Simulation summary

| formula | space group | functional | result |
|---|---|---|---|
| monoclinic Ag2As3 | C2/m, No. 12 | DFT-r2SCAN | elastic tensor component C46 0.6 GPa |
| Ta3W3Mo2 | Immm | DFT-r2SCAN | shortest W–Mo distance 2.69 Å; shortest Ta–W distance 2.78 Å |
| orthorhombic SrAg2ZnSn | Imm2, No. 44 | DFT-r2SCAN | spectral width of the hyperbolic regime 0.00 eV; average interband contribution to Im(ε) in the 800–2500 nm range 26 |
| monoclinic CoSn3(PO4)4 | Pm, No. 6 | r2SCAN+U | shortest P–O distance 1.49 Å; shortest Sn–O distance 2.01 Å; shortest Co–O distance 2.03 Å |
| trigonal HoYCu2O4 | P-3m1, No. 164 | DFT-r2SCAN | volume per atom 15 Å³ per atom |
| cubic HfRuAl3 | Pm-3m, No. 221 | DFT-r2SCAN | calculated band gap Eg 0.0 eV |
| tetragonal La2Zn4AlSi3 | P-4m2, No. 115 | DFT-r2SCAN | magnitude of e²qQ/h at the Al site 11.5 MHz; frequency of the uppermost Al NQR line 3.45 MHz |
| cubic PtSnTe | P213, No. 198 | DFT-r2SCAN | slope of Eg versus pressure 10.1 meV/GPa; calculated hydrostatic deformation potential of the gap (dE_g/dlnV) -1.08 eV; calculated logarithmic volume derivative of the minimum direct bandgap -1.38 eV; bulk modulus −V(∂P/∂V) 107 GPa |